[HSEsol] Mg3GeN [No. 221]: density of electronic states g(E) within roughly 0.2 eV on either side of the Fermi level = 0.348 states/eV per atom
[r²SCAN] PdIn2 [No. 129]: density of electronic states g(E) within roughly 0.2 eV on either side of the Fermi level = 0.249 states/eV per atom, direction-averaged Drude plasma frequency = 6.009 eV, intraband plasma energy for polarisation parallel to the basal plane = 6.875 eV, intraband plasma frequency ωp (E ∥ c) = 3.716 eV, ρ × λ (directional average) = 15.55 10⁻¹⁶ Ω m², basal-plane resistivity scaling figure of merit (ρ0λ) = 12.29 10⁻¹⁶ Ω m²
[MS-PBEl] half-Heusler VCoSb, at a pressure of 2.5 GPa: density of electronic states g(E) within roughly 0.2 eV on either side of the Fermi level = 1.015 states/eV per atom, avg. Fermi velocity vF = 1.266 10⁵ m/s, spin polarisation in the vicinity of the Fermi level = 98.66 %, largest local magnetic moment (spin contribution) = 1.361 Bohr magnetons
[LDA] V4N [Cmmm]: density of electronic states g(E) within roughly 0.2 eV on either side of the Fermi level = 0.533 states/eV per atom
[HSE] Ga2SbBi [No. 122]: density of electronic states g(E) within roughly 0.2 eV on either side of the Fermi level = 0.008 states/eV per atom
[GGA-PBEsol] HfRhP [No. 189], with the lattice vectors of TaRhP: density of electronic states g(E) within roughly 0.2 eV on either side of the Fermi level = 0.499 states/eV per atom
[GGA-PBEsol] NbCuZn [No. 63], with the lattice vectors of NbIrZn: density of electronic states g(E) within roughly 0.2 eV on either side of the Fermi level = 0.772 states/eV per atom, direction-averaged Drude plasma frequency = 3.786 eV, ρ × λ (directional average) = 11.59 10⁻¹⁶ Ω m²
[HSE] MgAgSe2O6 [C2/m], +2.4% uniaxial strain along [100], other dimensions held: density of electronic states g(E) within roughly 0.2 eV on either side of the Fermi level = 0.164 states/eV per atom, strain energy = 1.097 meV atom⁻¹, axial stress under uniaxial loading (tensile positive) = 0.974 GPa
[HSE] RuCoNiAl3 [P4mm], +2% biaxial strain in the (110) plane, other dimensions held: density of electronic states g(E) within roughly 0.2 eV on either side of the Fermi level = 0.200 states/eV per atom, strain energy = 13.64 meV atom⁻¹, avg. in-plane stress (+ = tension) = 8.563 GPa
[HSE] NbAl [P63/mmc]: density of electronic states g(E) within roughly 0.2 eV on either side of the Fermi level = 0.409 states/eV per atom, avg. Fermi velocity vF = 6.358 10⁵ m/s
[GGA-PBEsol] CuPtNiAl3 [P4mm]: density of electronic states g(E) within roughly 0.2 eV on either side of the Fermi level = 0.295 states/eV per atom, G_Hill = 52.19 GPa, Hill-averaged Young's modulus = 141.6 GPa, stiffness matrix element C11 = 181.6 GPa, stiffness matrix element C12 = 152.8 GPa, stiffness matrix element C13 = 151.8 GPa
[r²SCAN] CdSe [Fm-3m], at 1 GPa (remark: doubtful: the average over energy may be far from the value at the Fermi level itself, and can even change the other way): density of electronic states g(E) within roughly 0.2 eV on either side of the Fermi level = 0.171 states/eV per atom, avg. Fermi velocity vF = 3.178 10⁵ m/s
[r²SCAN+SOC] Ga2Se2Te [No. 166], with the lattice vectors of Sb2Se2Te: density of electronic states g(E) within roughly 0.2 eV on either side of the Fermi level = 0.444 states/eV per atom
[HSE] L21 MnFe2Si (remark: doubtful: the cells may be in different spin or electronic states, so their differences needn't come from the stated change): density of electronic states g(E) within roughly 0.2 eV on either side of the Fermi level = 0.659 states/eV per atom, spin polarisation in the vicinity of the Fermi level = -60.35 %, largest local magnetic moment (spin contribution) = 3.411 Bohr magnetons
[WC] CsCl-type CdO: density of electronic states g(E) within roughly 0.2 eV on either side of the Fermi level = 0.284 states/eV per atom, avg. Fermi velocity vF = 1.594 10⁵ m/s, total energy per atom referenced to the wurtzite (B4) structure = 327.1 meV atom⁻¹
[HSE] TiAs [No. 187], ε_biax = -3% in the (0001) plane: density of electronic states g(E) within roughly 0.2 eV on either side of the Fermi level = 0.205 states/eV per atom, spin polarisation in the vicinity of the Fermi level = 10.76 %, largest local magnetic moment (spin contribution) = 0.681 Bohr magnetons, strain energy = 20.88 meV atom⁻¹, avg. in-plane stress (+ = tension) = -6.754 GPa
[BEEF-vdW] ordered Ba0.5Sr1.5Zn [No. 99]: density of electronic states g(E) within roughly 0.2 eV on either side of the Fermi level = 0.903 states/eV per atom
[GGA-PBEsol] Hf4SnC2Se [No. 187]: density of electronic states g(E) within roughly 0.2 eV on either side of the Fermi level = 0.324 states/eV per atom, G_Hill = 104.9 GPa, Hill-averaged Young's modulus = 257.3 GPa, stiffness matrix element C11 = 275.8 GPa, stiffness matrix element C12 = 79.43 GPa, stiffness matrix element C13 = 102.3 GPa
[optB88-vdW] Hf2TaSe3Te3 [No. 156], biaxially strained by -4.5% in the (0001) plane, cell otherwise fixed (remark: doubtful): density of electronic states g(E) within roughly 0.2 eV on either side of the Fermi level = 0.450 states/eV per atom
[optPBE-vdW] Zr4PdAg [No. 65], with the lattice vectors of Zr4PdCu: density of electronic states g(E) within roughly 0.2 eV on either side of the Fermi level = 0.555 states/eV per atom
[WC] Ti3Cu [No. 223] (remark: doubtful: the average over energy may be far from the value at the Fermi level itself, and can even change the other way): density of electronic states g(E) within roughly 0.2 eV on either side of the Fermi level = 1.259 states/eV per atom
[HSE] Er2BiN2 [I4/mmm], on the lattice of Er2BiO2: density of electronic states g(E) within roughly 0.2 eV on either side of the Fermi level = 0.402 states/eV per atom, spin polarisation in the vicinity of the Fermi level = -57.77 %, largest local magnetic moment (spin contribution) = 2.997 Bohr magnetons
[GGA-PBEsol] TiAl3 [No. 47]: density of electronic states g(E) within roughly 0.2 eV on either side of the Fermi level = 0.543 states/eV per atom, direction-averaged Drude plasma frequency = 4.050 eV, ρ × λ (directional average) = 14.66 10⁻¹⁶ Ω m²
[r²SCAN+SOC] Hf2RuCu [No. 225]: density of electronic states g(E) within roughly 0.2 eV on either side of the Fermi level = 0.653 states/eV per atom, avg. Fermi velocity vF = 3.671 10⁵ m/s